Computed values

According to DFT-HSE06, the Mo-vacancy pair (Mo_W–v_S) in 2H-WS₂ has a binding energy (positive if they attract) (Fermi level at the valence band's top) of 0.00 eV, a binding energy (positive if they attract) (Fermi level at mid-gap) of 0.00 eV, a binding energy (positive if they attract) (Fermi level at the conduction band's bottom) of 0.22 eV and a binding energy (positive if they attract) (between neutral defects) of 0.00 eV.
At the r2SCAN with HSE06 band edges level, a S interstitial (Sᵢ) in cubic ordered ZnSe₀.₇₅S₀.₂₅ (P4̄3m) (Δμ at the growth limit of lowest defect ΔHf) shows a formation energy with Fermi level in mid gap of 2.42 eV.
According to r2SCAN+U+rVV10, monoclinic V₂MnCl₆ (C2/m) has a volume of 22.0 Å³ per atom.
According to DFT-r2SCAN, a tetragonal Pt₂BaS₃(100) slab (P4₁2₁2) (Pt-terminated, with S beneath, from the bulk band edges) has an electron affinity of 3.36 eV.